Calculated properties

ZrTiSe2S2 (space group Cmmm)
functional: MACE-MPA-0 (machine-learned potential)
remark: doubtful: the cell and its end members may not have kept one structure
enthalpy of mixing ΔH_mix from the Cmmm end members ZrTiS4 and ZrTiSe4: 7.922 meV/atom